Relaxed structures from a DFT study of one Kr atom in amorphous Sc2O3

They can include metastable forms, forms that only their symmetry keeps from distorting, and reference structures, such as a clean host or a free molecule. Many lattices were held, and may come from another functional. Learned potentials proposed many of the starting structures, and made any amorphous part.

A cell of the film with one added Kr (1 Kr, 63 O and 42 Sc atoms), relaxed in r2SCAN+rVV10:
106
Lattice="10.9711 0.2395 -0.0408 0.2362 10.6933 0.0107 -0.0471 0.0091 10.8059" pbc="T T T"
O 4.045 4.046 0.067
Sc 2.366 2.75 0.157
O 7.492 7.346 0.426
Sc 0.22 5.411 0.779
Sc 7.995 2.31 0.89
Sc 0.186 0.095 1.052
O 3.753 1.664 1.175
Sc 7.864 5.421 1.214
Sc 5.933 8.401 1.301
O 6.358 1.308 1.414
O 1.191 3.791 1.387
Sc 5.247 3.276 1.513
O 1.999 6.682 1.522
Sc 9.065 8.514 1.45
O 2.037 9.431 1.49
O 4.894 10.003 1.734
O 9.6 1.566 1.807
O 5.759 5.321 1.931
O 10.414 7.111 1.943
O 9.692 4.599 2.088
O 7.273 3.467 2.399
Sc 3.784 5.796 2.377
O 10.485 9.669 2.414
Sc 2.909 0.181 2.493
O 1.198 1.205 2.464
O 7.402 9.187 2.506
Sc 10.936 3.055 2.757
O 5.07 7.508 2.897
Sc 1.218 8.059 2.907
O 3.972 3.902 3.022
Sc 5.936 0.162 3.144
O 7.935 6.421 3.114
Sc 9.428 0.414 3.639
Sc 9.795 5.857 3.682
Sc 6.695 4.809 3.816
O 2.813 6.623 3.939
O 4.204 0.975 3.971
Sc 6.899 7.877 4.064
O 2.718 9.484 4.1
O 7.526 0.705 4.28
O 0.32 4.274 4.371
O 10.162 2.057 4.533
O 0.286 7.086 4.462
Sc 4.02 8.054 4.583
Sc 4.027 2.856 4.712
O 8.403 4.273 4.83
O 5.679 9.385 4.769
Sc 1.623 5.56 5.101
O 5.834 3.536 5.232
O 6.098 6.346 5.31
O 10.333 10.145 5.288
Sc 7.602 2.391 5.383
O 8.146 8.356 5.55
O 3.282 4.512 5.725
Sc 10.208 8.244 5.822
Sc 3.472 10.6 5.788
Sc 10.056 3.973 6.04
O 9.646 6.174 6.111
Sc 10.856 1.01 6.293
O 3.365 1.868 6.382
Sc 6.894 9.898 6.421
O 3.432 8.135 6.511
Sc 5.058 5.107 6.602
O 6.602 1.271 6.794
Sc 7.742 6.668 6.825
O 8.947 2.351 6.865
O 0.664 2.588 6.93
O 1.874 10.597 6.941
O 1.325 5.494 7.105
O 4.949 10.271 7.189
Sc 2.375 3.56 7.423
O 0.314 8.005 7.571
O 6.481 8.095 7.637
Sc 2.257 7.158 7.83
Sc 4.848 1.523 7.911
O 6.798 5.125 7.923
O 4.488 3.544 7.982
O 8.256 10.001 8.022
O 9.915 4.415 8.062
O 4.156 6.181 8.162
Sc 4.678 8.605 8.201
O 10.398 0.657 8.264
Sc 10.586 6.264 8.312
Sc 7.993 1.265 8.354
O 8.909 7.395 8.42
Sc 10.119 9.439 8.801
Sc 10.832 2.686 8.886
Sc 1.94 10.624 8.957
O 1.565 3.562 9.231
Sc 8.281 4.395 9.208
O 2.836 8.691 9.155
O 3.474 0.876 9.339
O 6.234 1.448 9.448
Sc 5.173 4.633 9.419
Sc 7.515 8.503 9.448
O 8.902 2.521 9.79
O 0.938 6.522 9.799
O 5.691 9.222 10.083
O 0.568 9.483 10.193
O 0.9 1.322 10.366
O 9.37 5.466 10.441
O 8.95 9.49 10.53
O 6.833 4.111 10.647
Kr 4.282 6.834 10.741
Sc 4.948 0.503 10.784
Sc 1.792 8.067 10.78

A cell of the film with one added Kr (1 Kr, 63 O and 42 Sc atoms), relaxed in r2SCAN+rVV10:
106
Lattice="10.9711 0.2395 -0.0408 0.2362 10.6933 0.0107 -0.0471 0.0091 10.8059" pbc="T T T"
Sc 5.025 0.344 0.003
Sc 2.351 2.766 0.214
O 3.966 4.146 0.263
O 7.686 7.451 0.352
Sc 0.156 5.428 0.822
Sc 8.015 2.296 0.874
Sc 0.194 0.157 1.06
O 3.822 1.653 1.175
Sc 7.841 5.461 1.161
O 5.812 5.839 1.153
Sc 5.961 8.065 1.247
O 6.406 1.249 1.45
Sc 5.288 3.16 1.443
Sc 9.047 8.642 1.374
O 1.248 3.856 1.466
O 1.83 6.72 1.537
O 2.015 9.454 1.461
O 4.906 9.835 1.739
O 9.609 1.61 1.855
O 10.244 7.127 1.943
O 9.719 4.581 2.118
Sc 3.829 5.791 2.242
O 7.171 3.636 2.274
O 1.271 1.258 2.425
O 10.495 9.718 2.403
Sc 2.935 0.132 2.47
O 7.379 9.065 2.503
Sc 10.958 3.074 2.788
Sc 1.174 8.089 2.91
O 5.094 7.301 2.986
O 4.562 4.12 3.111
O 7.822 6.293 3.129
Sc 6.176 10.731 3.122
Sc 9.427 0.42 3.662
Sc 9.743 5.854 3.67
Sc 6.655 4.733 3.907
O 2.799 6.552 3.856
O 4.218 0.986 3.952
Sc 6.874 7.802 4.086
O 2.708 9.469 4.061
O 7.508 0.653 4.31
O 0.301 4.276 4.394
O 0.271 7.071 4.453
Sc 3.969 8.009 4.54
O 10.193 2.048 4.556
Sc 4.106 2.866 4.749
O 8.375 4.176 4.826
O 5.638 9.336 4.751
Sc 1.624 5.551 5.084
O 10.378 10.137 5.27
O 5.868 3.477 5.404
O 6.145 6.276 5.401
Sc 7.607 2.323 5.464
O 8.14 8.336 5.524
O 3.307 4.501 5.731
Sc 10.178 8.243 5.797
Sc 3.538 10.603 5.764
Sc 10.047 3.955 6.043
O 9.61 6.147 6.105
Sc 10.915 1.004 6.28
O 3.456 1.901 6.41
Sc 6.883 9.897 6.388
O 3.417 8.169 6.455
Sc 5.081 5.086 6.729
O 6.613 1.25 6.864
O 8.962 2.335 6.92
O 0.694 2.605 6.939
Sc 7.728 6.684 6.867
O 1.935 10.636 6.902
O 1.342 5.508 7.105
O 4.953 10.275 7.195
Sc 2.401 3.583 7.458
O 0.306 8.008 7.526
O 6.485 8.145 7.611
Sc 2.234 7.233 7.745
O 8.337 9.971 7.885
Sc 4.868 1.536 7.983
O 6.784 5.199 8.036
O 9.905 4.405 8.068
O 10.471 0.652 8.238
O 4.487 3.598 8.188
O 4.17 6.292 8.155
Sc 4.667 8.586 8.198
Sc 10.566 6.261 8.275
Sc 8.025 1.182 8.401
O 8.929 7.431 8.434
Sc 10.129 9.439 8.761
Sc 10.846 2.69 8.878
Sc 1.941 10.657 8.935
O 2.72 8.743 9.076
Sc 8.251 4.298 9.193
O 1.581 3.578 9.269
O 3.508 0.821 9.377
Sc 7.524 8.582 9.412
O 6.275 1.228 9.488
Sc 5.173 4.795 9.639
O 8.941 2.449 9.813
O 0.769 6.55 9.843
O 5.651 9.072 10.081
O 0.488 9.559 10.207
O 0.914 1.355 10.371
O 9.285 5.356 10.459
O 8.881 9.705 10.456
O 6.768 3.871 10.577
Kr 3.877 6.979 10.673
Sc 1.626 8.111 10.759

A cell of the film with one added Kr (1 Kr, 63 O and 42 Sc atoms), relaxed in r2SCAN+rVV10:
106
Lattice="10.9711 0.2395 -0.0408 0.2362 10.6933 0.0107 -0.0471 0.0091 10.8059" pbc="T T T"
Sc 5.298 0.276 0.008
O 0.298 2.145 0.257
O 3.98 6.732 0.266
O 3.89 4.042 0.424
Sc 2.303 2.579 0.567
O 7.459 7.602 0.678
Sc 11.003 5.601 1.012
Sc 5.439 7.946 0.956
O 3.973 1.501 1.118
Sc 8.484 2.672 1.11
Sc 0.327 0.203 1.186
Sc 8 5.717 1.236
Sc 5.347 3.08 1.444
O 1.573 6.749 1.442
Sc 9.181 8.662 1.447
O 6.667 1.448 1.505
O 2.323 9.34 1.459
O 1.6 4.111 1.827
O 5.252 9.797 1.781
Sc 3.216 5.501 1.897
O 9.695 1.465 2.047
O 9.835 6.836 1.993
O 7.095 3.987 2.062
O 1.617 1.307 2.334
O 9.779 4.265 2.251
O 10.772 9.631 2.395
Sc 3.44 10.676 2.463
O 5.382 7.076 2.79
O 8.024 9.51 2.861
Sc 0.169 2.726 3.017
O 4.528 4.068 3.034
Sc 1.459 8.142 2.994
Sc 6.198 0.221 3.127
O 7.825 6.255 3.316
Sc 9.357 0.282 3.679
O 2.826 6.498 3.742
Sc 9.68 5.668 3.837
Sc 7.035 8.011 3.793
O 4.347 0.957 3.934
Sc 6.464 4.856 3.874
O 2.928 9.305 4.011
O 0.266 7.065 4.337
O 7.56 0.94 4.406
O 10.459 1.889 4.535
Sc 4.306 7.647 4.48
Sc 4.037 2.844 4.644
O 0.308 4.248 4.561
O 5.726 9.332 4.663
O 8.379 4.184 4.817
Sc 1.651 5.602 5.14
O 5.757 3.461 5.3
O 5.863 6.301 5.344
O 10.352 10.126 5.301
O 8.081 8.286 5.477
Sc 7.532 2.498 5.63
Sc 10.055 8.225 5.632
Sc 3.802 10.382 5.645
O 3.178 4.343 5.821
O 9.584 6.171 6.133
Sc 10.046 3.998 6.222
Sc 10.872 1.007 6.321
O 3.664 8.19 6.302
O 3.513 1.699 6.389
Sc 6.966 9.823 6.478
Sc 7.593 6.577 6.717
Sc 5.079 4.913 6.8
O 1.938 10.353 6.829
O 9.056 2.34 6.939
O 0.677 2.634 6.928
O 6.696 1.221 6.964
O 1.322 6.261 6.961
Sc 1.875 8.224 7.127
O 5.073 10.195 7.183
Sc 2.542 3.097 7.393
O 7.036 4.742 7.44
O 10.792 8.52 7.449
O 6.588 8.122 7.587
Sc 4.985 1.443 8.042
O 8.4 9.902 8.08
O 10.14 4.536 8.245
O 4.618 6.307 8.193
Sc 10.519 6.556 8.205
Sc 4.697 8.371 8.198
O 4.43 3.562 8.278
O 10.471 0.786 8.391
Sc 8.086 1.205 8.479
O 8.524 6.784 8.608
Sc 1.981 0.13 8.843
O 2.711 8.605 8.866
Sc 10.754 2.695 9.061
Sc 8.183 4.653 9.14
Sc 10.342 9.572 9.117
O 1.924 2.215 9.196
O 3.819 0.425 9.412
Sc 7.587 8.454 9.413
O 6.341 1.313 9.533
Kr 1.861 5.13 9.469
O 8.701 2.681 9.839
Sc 4.781 5.146 9.791
O 11.081 7.631 9.914
O 5.693 8.988 9.979
O 0.984 9.975 10.253
O 6.61 4.982 10.472
O 8.972 9.656 10.559
O 9.346 5.199 10.715
Sc 1.922 8.082 10.706

A cell of the film (63 O and 42 Sc atoms), relaxed in r2SCAN+rVV10:
105
Lattice="10.9711 0.2395 -0.0408 0.2362 10.6933 0.0107 -0.0471 0.0091 10.8059" pbc="T T T"
Sc 2.175 7.965 0.036
O 4.069 6.819 0.273
Sc 2.307 2.756 0.365
O 3.967 4.145 0.583
Sc 0.329 5.443 0.75
O 7.484 7.565 0.727
O 3.855 1.511 0.919
Sc 5.529 8.033 0.972
Sc 0.464 0.038 1.113
Sc 8.303 2.534 1.214
Sc 8.122 5.623 1.173
O 6.588 1.371 1.286
Sc 9.23 8.561 1.483
O 2.381 9.421 1.493
O 1.721 6.769 1.628
O 1.37 3.973 1.665
O 5.231 9.877 1.7
O 9.85 1.428 1.845
Sc 5.145 2.881 1.776
O 9.959 6.742 1.885
O 6.918 3.96 2.014
Sc 3.553 5.748 2.046
O 9.555 4.153 2.131
O 1.584 1.323 2.317
Sc 3.241 0.146 2.449
O 10.818 9.575 2.443
O 5.244 7.095 2.788
Sc 0.128 2.715 2.901
O 8.071 9.453 2.881
Sc 6.278 0.189 3.004
Sc 1.516 8.204 3.1
O 4.46 4.246 3.182
O 7.822 6.253 3.211
O 4.669 1.446 3.417
Sc 9.486 0.279 3.641
Sc 9.694 5.663 3.727
Sc 7.064 7.982 3.847
O 7.718 1.243 3.915
Sc 6.433 4.88 3.857
O 2.855 6.61 3.879
O 2.975 9.476 4.091
O 0.314 4.237 4.436
O 0.299 7.106 4.405
O 10.551 1.861 4.519
Sc 4.295 7.77 4.615
O 5.795 9.378 4.61
Sc 3.988 2.87 4.726
O 8.319 4.194 4.79
Sc 1.615 5.588 5.103
O 5.861 6.371 5.329
O 5.726 3.523 5.387
O 10.179 10.123 5.424
Sc 7.471 2.437 5.452
O 8.105 8.241 5.528
O 3.159 4.423 5.813
Sc 10.141 8.165 5.793
O 9.603 6.093 5.979
Sc 3.311 10.275 5.983
Sc 10.029 3.946 6.1
O 3.458 1.603 6.18
Sc 10.773 1.025 6.378
O 3.334 8.062 6.416
Sc 6.85 9.706 6.5
O 6.63 1.086 6.73
Sc 7.655 6.501 6.673
O 8.969 2.268 6.771
Sc 4.98 4.987 6.784
O 1.695 10.445 7.082
O 0.67 2.562 7.164
O 1.247 5.518 7.154
O 4.933 10.096 7.205
Sc 2.246 3.716 7.647
O 6.833 4.853 7.555
O 6.494 7.95 7.606
O 11.044 8.142 7.609
Sc 4.825 1.518 7.811
Sc 2.111 7.255 7.854
O 9.814 4.377 8.061
O 8.285 9.853 8.08
O 4.057 6.295 8.239
O 4.278 3.61 8.259
Sc 4.691 8.393 8.258
O 10.211 0.794 8.447
Sc 8.007 1.209 8.35
Sc 10.524 6.189 8.481
O 8.592 6.812 8.506
Sc 10.246 9.561 8.884
Sc 10.701 2.776 9.076
Sc 8.068 4.619 9.14
O 2.861 8.714 9.086
Sc 2.042 10.66 9.057
O 3.574 0.798 9.236
O 6.235 1.347 9.297
Sc 7.582 8.331 9.432
O 1.411 3.762 9.521
Sc 4.709 5.136 9.849
O 1.007 6.587 9.827
O 8.667 2.698 9.935
O 5.706 9.068 9.959
O 0.76 9.48 10.271
O 0.94 1.374 10.403
O 6.623 5.209 10.414
O 9.541 5.38 10.442
O 9.095 9.272 10.464
Sc 5.145 0.398 10.648

A cell of the film with one added Kr (1 Kr, 63 O and 42 Sc atoms), relaxed in r2SCAN+rVV10:
106
Lattice="11.0257 -0.1217 -0.1892 -0.119 10.6188 0.1694 -0.1896 0.1707 10.7749" pbc="T T T"
O 2.947 3.156 0.048
O 9.892 8.902 -0.006
O 5.253 1.688 0.068
Sc 2.484 5.565 0.113
Sc 3.156 0.903 0.241
O 4.499 5.226 0.254
O 7.385 6.815 0.488
O 4.441 7.593 0.609
O 1.698 9.892 0.632
Sc 9.008 0.002 0.793
O 1.636 7.346 0.751
O 9.416 4.442 0.946
Sc 5.834 8.951 0.892
O 6.653 4.05 1.031
O 8.202 1.705 1.518
O 0.519 3.004 1.733
O 10.35 6.836 1.712
Sc 6.18 1.576 1.836
Sc 5.661 5.926 1.778
Sc 0.581 8.731 1.958
Sc 2.747 3.275 2.096
O 2.105 5.195 2.133
O 2.54 1.195 2.186
Sc 8.321 7.276 2.321
O 8.13 9.288 2.322
O 5.435 10.337 2.315
Sc 8.217 3.634 2.352
O 10.558 10.272 2.358
Sc 0.012 4.993 2.531
O 6.19 7.701 2.577
O 4.635 2.61 2.774
Sc 0.629 1.413 3.038
O 4.598 5.349 3.448
O 7.456 5.428 3.353
O 9.803 3.883 3.64
O 1.508 8.148 3.625
Sc 2.685 6.245 3.777
O 7.239 2.53 3.917
Sc 5.765 9.096 3.939
Sc 3.496 1.373 4.124
O 1.961 2.93 4.05
O 9.212 7.569 4.11
Sc 9.089 9.806 4.073
Sc 5.671 3.747 4.153
O 10.04 1.055 4.303
O 0.798 5.641 4.405
O 4.051 7.766 4.388
O 1.792 0.314 4.636
O 7.243 10.139 4.947
O 4.418 10.346 4.935
Sc 2.686 9.104 5.016
Sc 9.048 2.743 5.102
Sc 0.096 7.438 5.117
Sc 8.226 6.176 5.238
O 4.822 2.322 5.384
Sc 5.011 6.359 5.521
O 6.699 7.454 5.566
O 10.536 9.313 5.553
Sc 1.241 3.962 5.681
O 3.168 5.194 5.737
Sc 6.335 0.935 5.76
Sc 0.34 0.744 6
O 5.92 4.602 6.059
O 10.7 2.541 6.235
O 1.768 7.804 6.246
O 8.656 4.517 6.42
O 9.938 6.756 6.529
O 7.888 1.967 6.766
O 2.362 2.672 6.9
Sc 4.143 3.556 6.893
O 4.596 7.143 7.301
Sc 6.295 8.602 7.287
O 0.951 5.102 7.398
Sc 2.523 6.361 7.409
Sc 10.109 8.619 7.421
O 5.771 10.5 7.533
O 10.546 0.131 7.636
Sc 7.086 3.787 7.63
Kr 2.8 10.245 7.637
Sc 10.065 5.106 7.89
O 8.205 8.824 7.876
Sc 9.556 1.865 8.059
O 5.461 2.585 8.278
O 3.492 4.571 8.56
Sc 1.812 3.25 8.788
O -0.155 3.315 8.864
O 6.213 5.102 9.05
O 8.531 3.686 9.095
O 0.431 8.568 9.134
Sc 5.706 0.627 9.236
O 6.02 8.237 9.24
O 9.066 6.51 9.261
O 2.802 7.02 9.289
Sc 4.846 6.654 9.373
O 1.739 1.328 9.461
Sc 7.957 8.367 9.788
Sc 0.138 10.528 9.921
O 9.865 1.242 10.084
Sc 4.851 3.724 10.087
O 0.398 5.283 10.305
O 4.111 10.2 10.316
Sc 7.766 5.191 10.366
Sc 10.679 7.075 10.381
Sc 2.689 8.668 10.438
O 7.058 10.281 10.52
Sc 10.282 3.267 10.605

A cell of the film with one added Kr (1 Kr, 63 O and 42 Sc atoms), relaxed in r2SCAN+rVV10:
106
Lattice="11.0257 -0.1217 -0.1892 -0.119 10.6188 0.1694 -0.1896 0.1707 10.7749" pbc="T T T"
Sc 10.071 2.72 0.026
O 9.792 8.725 0.039
O 5.397 1.651 0.106
Sc 3.389 0.881 0.293
Sc 2.71 6.401 0.464
O 4.676 7.159 0.545
O 7.444 6.794 0.554
O 4.084 4.792 0.774
O 1.401 7.947 0.828
Sc 5.792 8.82 0.795
Sc 8.922 -0.048 0.898
O 9.423 4.417 0.94
O 6.623 4.079 1.036
O 8.373 1.86 1.347
O 0.078 0.103 1.508
O 0.552 3.084 1.629
Sc 5.636 5.839 1.842
O 10.292 6.683 1.777
Sc 6.307 1.667 1.914
Sc 2.788 3.489 1.862
O 2.598 1.337 2.109
Sc 0.127 8.679 2.209
Kr 3.317 9.258 2.194
O 2.035 5.461 2.251
O 5.995 10.364 2.324
Sc 8.216 3.731 2.406
Sc 8.331 7.197 2.414
O 8.963 9.157 2.523
Sc 0.041 4.929 2.578
O 6.27 7.78 2.583
O 4.658 2.693 2.747
Sc 0.631 1.456 2.982
O 7.385 5.379 3.392
O 4.581 5.446 3.596
O 9.793 3.778 3.658
O 7.189 2.507 3.822
O 1.274 8.181 3.803
O 9.851 0.923 3.908
Sc 3.43 1.523 4.047
O 1.943 3.065 3.987
Sc 2.56 6.31 4.011
Sc 5.668 9.098 4
Sc 5.636 3.783 4.205
O 9.136 7.383 4.263
O 0.699 5.58 4.538
Sc 8.995 9.72 4.467
O 1.734 0.46 4.626
O 3.946 7.849 4.59
O 4.39 10.483 4.859
Sc 9.073 2.463 4.987
O 7.096 10.023 5.167
Sc 0.008 7.372 5.25
O 4.719 2.409 5.42
Sc 8.137 6.066 5.352
Sc 2.573 9.263 5.356
Sc 4.956 6.361 5.585
O 6.654 7.414 5.599
O 10.563 9.277 5.619
Sc 1.177 3.935 5.72
Sc 6.124 0.914 5.823
O 3.106 5.153 5.868
O 5.924 4.619 6.129
O 10.713 2.406 6.187
O 1.706 7.67 6.326
O 8.649 4.417 6.474
Sc 1.112 0.898 6.587
O 7.842 1.883 6.733
O 9.815 6.746 6.68
Sc 4.036 3.52 7.015
O 2.241 2.641 7.105
O 2.384 10.134 7.232
O 4.547 7.23 7.311
Sc 6.333 8.643 7.252
Sc 10.132 8.694 7.448
O 0.87 5.071 7.506
Sc 2.471 6.361 7.52
Sc 7.044 3.704 7.649
O 5.616 10.472 7.579
O 10.699 0.167 7.77
Sc 9.935 5.097 7.895
O 8.227 8.907 7.9
Sc 9.585 1.822 7.99
O 5.406 2.56 8.308
O 3.544 4.765 8.636
Sc 2.508 9.338 9.037
O 8.467 3.647 9.111
O 0.424 8.594 9.127
O -0.166 3.195 9.176
Sc 1.657 3.912 9.164
O 6.148 5.072 9.155
O 6.069 8.168 9.2
Sc 5.812 0.603 9.266
O 9.103 6.43 9.325
Sc 4.831 6.671 9.257
O 2.87 7.348 9.293
Sc 7.97 8.262 9.789
O 1.857 0.276 9.89
O 9.474 1.049 9.932
Sc 4.813 3.717 10.194
O 4.228 10.098 10.211
Sc -0.134 10.406 10.18
O 0.966 5.57 10.28
Sc 7.758 5.18 10.394
Sc 10.753 7.06 10.409
O 2.796 2.928 10.555
O 7.066 10.096 10.618

A cell of the film with one added Kr (1 Kr, 63 O and 42 Sc atoms), relaxed in r2SCAN+rVV10:
106
Lattice="11.0257 -0.1217 -0.1892 -0.119 10.6188 0.1694 -0.1896 0.1707 10.7749" pbc="T T T"
O 9.814 8.751 0.03
Sc 10.339 2.674 0.151
Sc 3.134 0.719 0.273
O 5.051 1.504 0.377
Sc 2.74 6.514 0.597
O 7.525 6.715 0.561
O 4.685 7.097 0.625
O 4.084 4.754 0.773
O 1.538 8.14 0.782
Sc 5.666 8.789 0.755
O 9.446 4.316 0.921
Sc 8.989 10.52 1.035
O 6.672 4.126 1.154
O 0.388 0.132 1.399
O 0.761 3.147 1.593
O 9.32 1.705 1.756
O 10.423 6.714 1.772
Sc 2.816 3.482 1.911
Sc 5.76 5.84 1.881
O 2.987 1.285 2.199
Sc 0.327 8.785 2.207
O 4.935 9.887 2.196
O 2.117 5.511 2.343
Sc 5.04 1.196 2.399
Sc 8.244 3.496 2.395
Sc 8.465 7.212 2.4
O 6.495 7.863 2.549
Sc 0.103 4.935 2.597
O 9.238 9.226 2.552
Sc 0.396 1.552 3.008
O 4.42 2.983 3.162
O 7.526 5.336 3.407
O 9.898 3.658 3.625
O 4.732 5.624 3.652
O 1.355 8.174 3.787
O 7.22 2.454 3.939
O 1.696 3.079 3.91
Sc 5.603 9.024 3.939
Sc 2.583 6.366 4.078
Sc 5.795 3.9 4.268
O 9.116 7.445 4.289
O 4.631 0.237 4.432
O 1.655 0.415 4.405
O 10.06 0.883 4.37
Sc 3.197 1.809 4.541
O 0.696 5.596 4.546
Sc 9.025 9.685 4.481
O 3.971 7.982 4.595
O 7.123 10.136 4.848
Sc 9.068 2.581 5.105
Sc 2.503 9.295 5.202
Sc 8.055 6.089 5.341
Sc 0.005 7.357 5.253
Sc 4.972 6.42 5.597
O 6.599 7.575 5.575
Sc 6.243 0.957 5.688
O 4.998 2.59 5.652
Sc 1.106 3.923 5.712
O 10.631 9.22 5.681
O 3.17 5.112 5.867
O 6.205 4.897 6.078
Sc 0.668 0.672 6.232
O 1.803 7.578 6.211
O 10.716 2.479 6.34
O 8.718 4.39 6.286
O 2.36 2.401 6.433
O 9.802 6.731 6.649
O 7.845 1.905 6.818
O 2.219 10.117 7.027
Sc 3.91 3.418 7.095
Sc 6.222 8.586 7.345
O 4.558 7.169 7.384
Sc 2.512 6.32 7.498
Sc 10.014 8.617 7.49
O 5.588 10.459 7.47
Sc 7.02 3.719 7.554
O 0.929 5.025 7.562
O 10.503 0.091 7.695
Sc 9.934 5.083 7.839
O 8.114 8.842 7.932
Sc 9.634 1.879 8.041
O 5.217 2.476 8.433
O 3.492 4.693 8.674
O 8.56 3.883 8.81
Sc 2.439 9.298 8.833
O 0.414 8.545 9.057
Sc 5.57 0.536 9.171
O -0.109 3.251 9.238
O 6.12 4.964 9.216
O 9.166 6.488 9.334
Sc 4.797 6.568 9.341
O 2.846 7.279 9.312
O 5.989 8.145 9.309
Sc 1.615 4.124 9.438
O 1.818 0.328 9.539
O 9.647 1.054 9.946
Sc 7.921 8.267 9.861
O 4.061 10.02 10.095
Sc -0.083 10.374 10.078
Sc 4.716 3.59 10.274
Kr 7.297 2.185 10.415
Sc 7.814 5.169 10.384
O 0.95 5.642 10.523
O 2.679 2.865 10.594
Sc -0.26 7.247 10.633
O 7.063 10.03 10.789

A cell of the film with one added Kr (1 Kr, 63 O and 42 Sc atoms), relaxed in r2SCAN+rVV10:
106
Lattice="11.0257 -0.1217 -0.1892 -0.119 10.6188 0.1694 -0.1896 0.1707 10.7749" pbc="T T T"
Sc 10.228 2.809 0.031
O 5.193 1.467 0.359
Sc 2.774 6.538 0.516
O 7.544 6.76 0.531
O 4.752 7.034 0.534
Sc 5.589 8.785 0.67
Sc 9.139 -0.03 0.791
O 1.558 8.125 0.78
O 4.181 4.707 0.876
O 6.749 4.035 1.021
O 9.49 4.465 0.966
O 0.283 0.134 1.294
O 0.742 3.223 1.503
O 9.35 1.85 1.627
O 10.468 6.791 1.746
O 2.669 1.279 1.875
Sc 2.799 3.484 1.867
Sc 5.815 5.809 1.853
O 4.506 9.605 2.094
Sc 0.358 8.82 2.196
O 2.141 5.521 2.271
Sc 8.491 7.267 2.335
Sc 4.505 0.907 2.37
Sc 8.279 3.6 2.393
Kr 7.121 0.604 2.478
O 6.501 7.97 2.489
O 9.244 9.273 2.534
Sc 0.117 4.985 2.566
Sc 0.448 1.576 2.85
O 4.317 2.767 3.171
O 7.593 5.472 3.248
O 4.799 5.535 3.632
O 9.899 3.8 3.678
O 1.424 8.2 3.774
O 1.703 3.066 3.901
Sc 5.466 8.978 3.857
Sc 2.65 6.348 3.999
O 7.322 2.739 4.101
O 9.196 7.467 4.24
O 4.423 0.08 4.342
O 1.573 0.432 4.306
O 9.923 0.89 4.314
Sc 5.639 3.735 4.316
O 0.769 5.659 4.515
Sc 8.944 9.645 4.49
O 3.999 7.891 4.612
Sc 3.106 1.798 4.754
Sc 9.099 2.641 5.117
Sc 2.554 9.359 5.13
Sc 8.237 6.042 5.24
Sc 0.088 7.412 5.221
O 6.977 9.863 5.17
Sc 5.025 6.33 5.614
O 10.553 9.248 5.644
O 4.913 2.351 5.653
Sc 1.146 3.983 5.711
O 6.757 7.27 5.674
O 3.157 5.207 5.814
Sc 6.295 0.906 5.868
Sc 0.51 0.636 6.118
O 5.867 4.596 6.25
O 10.755 2.483 6.297
O 1.762 7.789 6.333
O 2.437 2.621 6.515
O 8.652 4.408 6.463
O 9.891 6.686 6.596
O 7.87 1.884 6.84
O 2.227 10.324 6.877
Sc 4.1 3.564 7.101
Sc 6.304 8.62 7.224
O 4.57 7.271 7.291
O 0.937 5.101 7.523
Sc 2.516 6.41 7.462
Sc 10.044 8.562 7.469
O 5.615 10.481 7.571
O 10.462 0.086 7.657
Sc 7.055 3.707 7.717
Sc 9.97 5.083 7.891
O 8.165 8.824 7.896
Sc 9.631 1.891 8.019
O 5.436 2.553 8.51
O 3.551 4.833 8.616
Sc 2.469 9.375 8.656
O 0.441 8.595 9.043
O 8.555 3.693 9.093
O -0.063 3.288 9.15
O 6.192 5.049 9.201
Sc 4.832 6.614 9.227
O 6.016 8.186 9.231
Sc 5.769 0.604 9.302
Sc 1.679 4.146 9.327
O 9.206 6.475 9.289
O 2.889 7.391 9.256
O 1.777 0.369 9.377
Sc 7.91 8.297 9.816
O 9.53 1.123 9.886
O 4.085 10.103 9.958
Sc -0.115 10.416 10.012
O 2.832 2.957 10.449
Sc 4.931 3.596 10.392
Sc 7.844 5.194 10.396
O 1.005 5.685 10.411
Sc -0.228 7.285 10.615
Sc 2.99 0.997 10.726
O 9.608 8.951 10.74
O 7.033 10.129 10.704
